DFT results

SiO₂/4H-SiC(0001) interface with P on the Si site, sheet concentration of 1.74×10¹⁴ atoms/cm²; HSE06 (remark: energies inside the oxide are probably several eV too high; an idealized interface; this method failed its lab check); relative energy of the dopant on a bulk-like Si site in 4H-SiC, referenced to the main interface site: 0.09 eV; substitutional site energy on the silicon sublattice, third atomic layer of 4H-SiC, with the main interface site as zero: 0.00 eV; E(Si site, bulk SiO₂) − E(main interface site): 2.62 eV
Pt₂Ga₃ on top of Ge(111); r²SCAN with HSE06 band edges (remark: this method failed its lab check); Schottky barrier Φn: 0.61 eV; Schottky barrier Φp: 0.04 eV
P63/mmc Tb(0001) on Pmmn CrSBr(001); r²SCAN+rVV10 (remark: this method failed a lab check: work of separation); interfacial work of separation: 1.74 J/m^2
cubic CsBr(110) deposited on rhombohedral ZnTiO₃(101̄4); r²SCAN+rVV10; interfacial work of separation: 0.49 J/m^2; smallest cross-interface atomic separation: 2.58 Å; potential step due to the interface dipole: -1.52 eV
tetragonal CuGaSe₂(110)/tetragonal Ga₂AsP(112) [zincblende (110)] stack, fit 2; HSE06 (remark: not checked against measurements); valence band offset of the film with respect to the substrate: -0.08 eV; conduction band offset of the film with respect to the substrate: -0.48 eV
hexagonal WC(101̄0) deposited on cubic PbSe(100); r²SCAN+rVV10; smallest cross-interface atomic separation: 1.97 Å; potential step due to the interface dipole: 1.10 eV
interstitial Br at the GaAs/Ge(001) interface, sheet concentration of 1.55×10¹⁴ atoms/cm²; r2SCAN (remark: another sort of site lies lower); energy of an interstitial in bulk Ge relative to the main interface site: 0.07 eV; energy difference, interfacial interstitial minus principal interface site: 0.00 eV
4H-SiC–Ti₀.₆Ga₀.₄O₁.₃₁N₀.₃₃ interface; r2SCAN (remark: a learned potential made the glass); ρ (insulator): 4.104 g/cm3; ε∞ of the gate dielectric: 4.850
R3m BaTiO3(11-20) on Pnma Sb2Se3(100); r²SCAN+rVV10; interfacial work of separation: 0.55 J/m^2; smallest cross-interface atomic separation: 2.99 Å; potential step due to the interface dipole: -0.06 eV
orthorhombic ScSi(010) on a trigonal ThCu₂P₂(101̄1) substrate; r²SCAN+rVV10 with HSE06 band edges (remark: this method failed a lab check: a barrier's change between two metals on one substrate); Schottky barrier Φn: -0.07 eV; Schottky barrier Φp: 0.41 eV
cubic TaC(100) deposited on SiC(110) [F4̄3m]; r²SCAN+rVV10; smallest cross-interface atomic separation: 1.53 Å; potential step due to the interface dipole: -1.39 eV
CoGa3 on InAlAs2(001); r²SCAN with HSE06 band edges (remark: this method failed its lab check); Schottky barrier Φn: 0.55 eV; Schottky barrier Φp: 0.81 eV
Ir(001) on BaO-ended BaZrO3(001) (cubic perovskite structure); r²SCAN+rVV10; equilibrium interface separation deq: 2.34 Å
Al₀.₈₇₅Ga₀.₁₂₅Sb/AlP₀.₁₂₅Sb₀.₈₇₅ heterostructure, (001) orientation, at the in-plane lattice constant of Al₀.₈₇₅Ga₀.₁₂₅Sb; HSE06 + spin-orbit coupling; conduction band offset of the second layer with respect to the first layer: -0.202 eV; valence band offset of the first layer with respect to the second layer: 0.054 eV; theoretical energy gap of the first layer: 1.470 eV; theoretical energy gap of the second layer: 1.322 eV
HfSi on top of diamond(111); r2SCAN; interfacial energy: 3.86 J/m^2
SnS₂ monolayer supported on Nb(110); r²SCAN+rVV10 (remark: the sheet didn't stay whole); work of separation without relaxation: 8.414 J/m^2; interfacial separation d_int: 1.731 Å; contact work function: 4.678 eV; vacuum level with the sheet relative to that without it: 1.520 eV
C2/m TiO(001) on Pna21 ZnGeN2(010); r²SCAN+rVV10; smallest cross-interface atomic separation: 1.88 Å; potential step due to the interface dipole: -1.47 eV
SiO₂(amorphous)/HfO₂(largely crystalline) with a layer of 75% Mg–25% B mixed oxide; r²SCAN with HSE06's opening (remark: a learned potential made the glass); theoretical electronic band gap of the slab model: 4.902 eV
magnesium in tantalum at 850 K; r2SCAN; Gibbs free energy of grain boundary segregation: -0.584 eV; segregation energy at the most favorable site: -0.546 eV; excess volume per solute atom: 1.429 Å³
Cu₂Sb on top of AlN(0001̄); r2SCAN; interfacial energy: 1.83 J/m^2
Zn(0001)/Al₂O₃(0001) (corundum type); r²SCAN+rVV10 (remark: this method failed a lab check: a work of adhesion's change between two substrates); interfacial work of separation: 0.74 J/m^2; work of adhesion Wad (at most 2γ_metal): 0.74 J/m^2; contact angle θ: 73 °
bismuth replacing silicon at the interface between PtSi(001) and Si(001), sheet concentration of 0.84×10¹⁴ atoms/cm²; r2SCAN (remark: the reference site may not be converged; an idealized interface; this method failed its lab check); E(impurity at interface) − E(impurity in bulk Si): -1.38 eV; bulk-to-interface segregation energy ΔE_seg (PtSi bulk reference): -2.18 eV; transfer energy from bulk Si to bulk PtSi: 0.80 eV
tetragonal CdSnP₂(110) deposited on tetragonal KN₃(112); r²SCAN+rVV10; interfacial work of separation: 0.49 J/m^2; smallest cross-interface atomic separation: 2.30 Å; potential step due to the interface dipole: 2.28 eV
PdBi₂ on top of ZnO(0001̄); r2SCAN; interfacial energy: 1.17 J/m^2
cubic FeCo(110) deposited on hexagonal VP(101̄0); r²SCAN+rVV10; interfacial work of separation: 3.76 J/m^2; smallest cross-interface atomic separation: 2.11 Å; junction contact potential: 0.05 eV
Pnma Ca2GeO4(100) on F-43m LiZnN(100); r²SCAN+rVV10; interfacial work of separation: 1.26 J/m^2; smallest cross-interface atomic separation: 1.84 Å; potential step due to the interface dipole: -2.50 eV
TiC on top of 4H-SiC(0001); r2SCAN; interfacial energy: 1.15 J/m^2
HfMn in contact with Al₂O₃; r²SCAN with HSE06 band edges (remark: a learned potential made the glass; doubtful); Schottky barrier Φp: 4.879 eV
Bi on top of InGaAs₂(001); r2SCAN; interfacial energy: 0.58 J/m^2
Si/Si₀.₁₈₇₅Ge₀.₈₁₂₅ heterostructure, (001) orientation, at the in-plane lattice constant of Si₀.₂₁₈₇₅Ge₀.₇₈₁₂₅; HSE06 + spin-orbit coupling; conduction band offset of the second layer with respect to the first layer: 0.765 eV; valence band offset of the first layer with respect to the second layer: -0.444 eV; theoretical energy gap of the first layer: 0.610 eV; theoretical energy gap of the second layer: 0.931 eV
Pt(001)/A-type sesquioxide-type La₂O₃(0001); r²SCAN+rVV10 (remark: this method failed a lab check: a work of adhesion's change between two substrates); interfacial work of separation: 1.41 J/m^2; work of adhesion Wad (at most 2γ_metal): 1.41 J/m^2; contact angle θ: 116 °
hexagonal Hf(101̄1) deposited on zircon-type HfSiO₄(100); r²SCAN+rVV10; smallest cross-interface atomic separation: 2.10 Å; potential step due to the interface dipole: 0.12 eV